First-principles data

We ran r2SCAN on SrSi$_{23}$ (Pm$\bar{3}$n, #223) (remark: metallic, and in good metals electrons carry most of the heat) and found that its bulk/shear modulus ratio is 1.53, its longitudinal acoustic velocity is 8.23 km s⁻¹, its transverse speed of sound is 4.86 km s⁻¹, its average sound velocity is 5.38 km s⁻¹, its θ$_{Debye}$ is 571 K and its lower limit of lattice thermal conductivity is 1.3 W/mK.
We ran r2SCAN on Pd8GaBi2 (C2/m) and found that its occupation n_4d per Pd atom is 9.4, its centre of gravity of the occupied Pd 4d states with respect to the Fermi energy is -2.67 eV, its occupation n_4s per Ga atom is 1.2, its centre of gravity of the occupied Ga 4s states with respect to the Fermi energy is -7.14 eV, its occupation n_4p per Ga atom is 2.1 and its centre of gravity of the occupied Ga 4p states with respect to the Fermi energy is -3.62 eV.
We ran r2SCAN on Y2AgAu6 (C2/m) and found that its intraband plasma frequency is 4.39 eV, its v$_{F}$,rms is 5.72 ×10⁵ m/s, its ρλ is 16.3 ×10⁻¹⁶ Ω m², its ω$_{p}$,min is 3.58 eV, its plasma frequency along the direction where it is highest is 5.19 eV and its product of resistivity and electron mean free path along the most favourable axis is 12.1 ×10⁻¹⁶ Ω m².
When Fr$_{2}$OsBr$_{6}$ (Fm$\bar{3}$m, #225) is calculated with r2SCAN+rVV10, the conduction-band density-of-states effective mass is 11 m_0, the effective DOS N$_{c}$ (T = 300 K) is 9.6e+20 per cm³, the energy separation to the next conduction band of the same spin is 0.00 eV, the m$_{h}$* is 17 m_0, the hole DOS effective mass is 10 m_0 and the N$_{v}$ at 300 K is 8.2e+20 per cm³.
We ran r2SCAN with spin–orbit coupling on PbBi4S7 (Cm) and found that its valence-band spin-splitting energy is 14 meV, its coefficient α of the SOC-induced valence-band spin splitting is 0.32 eV Å, its conduction-band spin splitting is 160 meV and its CB spin-splitting coefficient α is 0.82 eV Å.
When Al$_{2}$VO$_{5}$ (Cmcm, #63) is calculated with r2SCAN+U, the average Al Bader charge is 2.59 e, the average V Bader charge is 2.22 e and the average O Bader charge is -1.48 e.
We ran r2SCAN+U+rVV10 on Rb$_{6}$Mn$_{3}$Br$_{14}$ (P3, #143) and found that its average Rb Bader charge is 0.85 e, its average Mn Bader charge is 1.35 e and its average Br Bader charge is -0.65 e.
We ran r2SCAN on Ca$_{2}$Zn(PO$_{4}$)$_{2}$·2H$_{2}$O (P$\bar{1}$, #2) and found that its occupation n_2p per O atom is 5.1 and its mean energy of the filled oxygen 2p states measured from the valence band edge is -2.93 eV.
When Ta$_{2}$Ni$_{4}$Zn$_{3}$ (P$\bar{3}$m1, #164) is calculated with r2SCAN, the ρ × λ (worst axis) is 13.4 ×10⁻¹⁶ Ω m².
We ran HSE06 on BaMnSi (Cmcm, #63) and found that its calculated bandgap energy is 0.00 eV.
We ran r2SCAN on La$_{4}$RhSn (C2/c, #15) and found that its average volume per atom is 31.8 Å3/atom.
We ran r2SCAN on Rb$_{2}$Sr$_{2}$(CO$_{3}$)$_{3}$ (I2$_{1}$3, #199) and found that its average Rb Bader charge is 0.89 e, its average Sr Bader charge is 1.69 e, its average C Bader charge is 2.32 e and its average O Bader charge is -1.34 e.
We ran r2SCAN on Na3CrN3 (Cmc21) and found that its electron effective mass is 0.73 m_0.
When Rb2NaCmBr6 (Fm-3m) is calculated with r2SCAN+rVV10, the average Rb Bader charge is 0.90 e, the average Na Bader charge is 0.86 e, the average Bader charge of Cm is 1.92 e and the average Br Bader charge is -0.76 e.
When YIn2AlSe6 (C2/c) is calculated with r2SCAN+rVV10, the mean energy of the filled selenium 4p states measured from the valence band edge is -2.13 eV.
We ran r2SCAN on Ru$_{2}$Sb$_{3}$Te (Pm, #6) and found that its absolute local spin moment on Ru including SOC is 0.41 μB.